Co₄Pd(101̄1) surface [R3̄m], slab thickness = 4.4 Å
functional: r²SCAN
work function Φ: 4.54 eV

Sr₃Bi₂(101̄1) surface [R3̄c], slab thickness = 10.4 Å
functional: PBEsol
EA: 2.86 eV